DFT results

one adsorbed silver atom at a step with a triangular microfacet (B type) on the (111) surface of aluminum was studied in r2SCAN+rVV10 (remark: this method missed its lab check on metal adatoms), where its E_ads(step foot) relative to the gas-phase atom (negative = exothermic) equals -3.060 eV.
a single Fe atom adsorbed at a close-packed step of Cu(100) was studied in PBEsol (remark: the same calculation in r2SCAN+rVV10 missed its lab check on metal adatoms), where its E_ads(step foot) relative to the gas-phase atom (negative = exothermic) equals -4.104 eV.
Within PBEsol, a single Sb adatom at an A step (with a square microfacet) of Ir(111) (remark: not checked against measurements) is found to have an E_ads(step foot) relative to the gas-phase atom (negative = exothermic) of -6.070 eV.
Within PBEsol, the Cu monomer at an A step (square microfacet) on Mg(0001) (remark: the same calculation in r2SCAN+rVV10 missed its lab check on metal adatoms; the adatom is metastable, as it's lower once it enters or rearranges the surface) is found to have an E_ads(step foot) relative to the gas-phase atom (negative = exothermic) of -3.558 eV.
a single Nb adatom at a B step (with a triangular microfacet) of Ti(0001) was studied in RPBE (remark: the same calculation in r2SCAN+rVV10 missed its lab check on metal adatoms; the adatom is metastable, as it's lower once it enters or rearranges the surface), where its E_ads(step foot) relative to the gas-phase atom (negative = exothermic) equals -5.921 eV.
Within RPBE, one adsorbed copper atom at a step with a triangular microfacet (B type) on the (0001) surface of zinc (remark: the same calculation in r2SCAN+rVV10 missed its lab check on metal adatoms) is found to have an E_ads(step foot) relative to the gas-phase atom (negative = exothermic) of -2.618 eV.
one adsorbed manganese atom at a step with a triangular microfacet (B type) on the (111) surface of platinum was studied in RPBE (remark: the same calculation in r2SCAN+rVV10 missed its lab check on metal adatoms; the program warned about an electronic state), where its E_ads(step foot) relative to the gas-phase atom (negative = exothermic) equals -4.018 eV.